{"formula": "a-SiO₂ (1.4 free OH nm⁻²)", "case": "etch step (*O)Si(OH)3 + H2O(g) → *OH + Si(OH)4(g) (H2O breaking the last Si-O back bond; once the site has reacted with 2 H2O), at the Si that starts bonded to O at 1.61, O at 1.63, O at 1.63 and O at 1.63 Å, whose 1.63 Å bond breaks, 1.45 nm² cell", "xc": "HSE06-D3(BJ)//r²SCAN+rVV10 with a CCSD(T) cluster correction", "remark": "r2SCAN+rVV10 missed its lab check on barriers; one patch of a glass that a learned potential made; one site of one small amorphous model; the reference surface relaxed to a lower form; the surface is metastable, as it has a lower form", "activation barrier (from the adsorbed state) [eV]": 1.72, "transition-state energy (relative to the separated reactants) [eV]": 1.07, "reverse barrier (from the adsorbed products) [eV]": 1.21, "overall barrier (largest rise from any state to a later one, desorption included) [eV]": 1.72}